Computed values

| Crystal | System | Functional | Remark | log10 of the ratio of the uptake rate on Mo(110) to that on TiO2 at 250 °C |
|---|---|---|---|---|
| clean Mo(110) vs. amorphous TiO2 with 4.1 OH/nm² | initial uptake of MoCl5 after the inhibitor butylphosphonic acid (100 Pa; a full layer wherever it stays), gas-phase precursor at a pressure of 10 Pa | transition-state theory on rev-vdW-DF2//r2SCAN+rVV10 (no better than guessing on published processes) | this method missed its lab check on sticking probabilities; first steps on ideal surfaces, not a film's selectivity; one patch of a glass that a learned potential made; this approach missed its lab check on selectivity | -36.4 |